- La3Mn2Os3O14 (C2): r²SCAN+U, by a search for non-collinear orders net magnetic moment (non-collinear calculation) 0.00 μB per formula unit
- Li₂AcV₂O₆ (#123): r²SCAN, by a search for non-collinear orders net magnetic moment (non-collinear calculation) 0.00 μB per formula unit
- Cu₃SiO₄ (#121): r²SCAN+U, by a search for non-collinear orders net magnetic moment (non-collinear calculation) 0.00 μB per formula unit
- Li₃MnAl₂NbO₇ (#160): r²SCAN+U, by a search for non-collinear orders net magnetic moment (non-collinear calculation) 0.00 μB per formula unit
- Cu₂FeSc₃O₇ (#160): r²SCAN+U, by a search for non-collinear orders net magnetic moment (non-collinear calculation) 0.00 μB per formula unit
- CuFeO₂ (#29): r²SCAN+U, by a search for non-collinear orders net magnetic moment (non-collinear calculation) 0.00 μB per formula unit
- Cu3Au-type Mn₃Ge: r²SCAN, by a search for non-collinear orders net magnetic moment (non-collinear calculation) 3.68 μB per formula unit
- CaMnFe₄O₈ (#216): r²SCAN+U, by a search for non-collinear orders net magnetic moment (non-collinear calculation) 15.00 μB per formula unit
- Cu₂OsSbO₆ (#148): r²SCAN+U, by a search for non-collinear orders net magnetic moment (non-collinear calculation) 0.00 μB per formula unit
- NaCuMn₂Se₃ (#63): r²SCAN, by a search for non-collinear orders net magnetic moment (non-collinear calculation) 0.00 μB per formula unit
- Cu₃MnO₄ (#215): r²SCAN+U, by a search for non-collinear orders net magnetic moment (non-collinear calculation) 2.00 μB per formula unit
- Cu9Mg8Fe3Sb4O27 (P321): r²SCAN+U, by a search for non-collinear orders net magnetic moment (non-collinear calculation) 0.00 μB per formula unit
- NaCuCoSe₂ (#156): r²SCAN, by a search for non-collinear orders net magnetic moment (non-collinear calculation) 0.00 μB per formula unit
- K₃OsNb₂O₉ (#63): r²SCAN, by a search for non-collinear orders net magnetic moment (non-collinear calculation) 0.00 μB per formula unit
- CsAg₂Fe₃F₁₂ (#1): r²SCAN, by a search for non-collinear orders net magnetic moment (non-collinear calculation) 0.57 μB per formula unit
- Bi₂CoMnO₆ (#15): r²SCAN+U, by a search for non-collinear orders net magnetic moment (non-collinear calculation) 6.00 μB per formula unit